RPBE//r2SCAN+rVV10 predicts that the etch step *WO + *O → WO2(g) (the W is an adatom, and takes O from the terrace) on W(110) with a terrace O coverage of 8.0 nm⁻² (simulation cell with a 1.13 nm² cross-section parallel to the surface) (remark: not checked against measurements) has an overall reaction energy to the desorbed products of 3.85 eV, a ΔE_rxn before desorption of the products of 0.17 eV, a desorption energy of the product molecule of 3.68 eV, a reaction energy to the most stable adsorbed product state found of -0.16 eV and a negative of the adsorption energy of the gaseous product in its most stable adsorbed form found of 4.01 eV.